First-principles data

| Crystal | Symmetry | Case | Theory | Tensile surface stress averaged over directions [N/m] |
|---|---|---|---|---|
| MoGa4 intermetallic | Im-3m, no. 229 | (110) facet, outermost layer half a layer of Ga, subsurface MoGa2 | DFT-r2SCAN | 1.5 |
| chalcopyrite cadmium tin phosphide(110) surface | - | outermost layer CdSnP2, subsurface CdSnP2 | r2SCAN+rVV10 | 0.6 |
| Nb4WMo3 intermetallic | P4/mmm, no. 123 | (100) facet, outermost layer half a layer of Nb, subsurface WMo3 | DFT-r2SCAN | 2.1 |
| C6H2Cl3OTl(10-1) surface | C2/c, no. 15 | outermost layer H, subsurface Cl | r2SCAN+rVV10 | -0.1 |